NbMoSSe3 (space group P3m1) (-1% strain applied along the [1-100] axis) was studied in PBE+D3(BJ), where its avg. transverse strain εT equals 0.207 %.
Within r2SCAN, a two-dimensional structure of MoSSe is found to have an electron affinity (EA) of 4.21 eV.
Within PBEsol, Cs2Cu2TiSe4 (space group P42/mcm) (at 1.5 GPa) (remark: doubtful) is found to have a reciprocal of the direction-averaged inverse hole effective mass of 1.096 m0.
Within PBEsol, Hf2ZrGeO8 (space group Pmm2) is found to have an atomic volume of 10.8 Å3/atom.
Within optB88-vdW, cubic CsPbCl3 is found to have a reciprocal of the direction-averaged inverse hole effective mass of 0.213 m0.
B20 CoSi ((001) biaxial strain, ε = +2.4%) was studied in PBEsol, where its wavenumber of the lowest-lying optical phonon at the Brillouin zone centre (negative if imaginary) equals 179.0 1/cm.
Within r2SCAN, Pb2ZrTiO6 (space group Pmm2) is found to have a calculated energy gap of 2.70 eV.
Ge5Sn3 (space group P3m1) (-3% biaxial strain in the (11-20) plane) was studied in GFN1-xTB (tight binding), where its strain energy Es equals 14.53 meV/atom and its half-trace of the in-plane stress tensor (compression negative) equals -2.716 GPa.
Within PBE, Cr5Te8 (space group C2/m) ((001) biaxial strain, ε = +2%) is found to have an electronic density of states near the Fermi level (within about 0.4 eV) of 0.338 states/eV per atom, a spin polarization near the Fermi level of 20.06 % and a max. atomic spin moment ms of 3.337 μB.
Within MS2, ZrReS2Se2 (space group P-6m2) is found to have a calculated energy gap of 0.00 eV.
La2LuAlO6 (space group C2/m) (+1.6% strain applied along the [001] axis) was studied in r2SCAN, where its atomic volume equals 12.8 Å3/atom.
Within LDA, TiSSe (space group P3m1) is found to have a ΔHf of -1.37 eV/atom.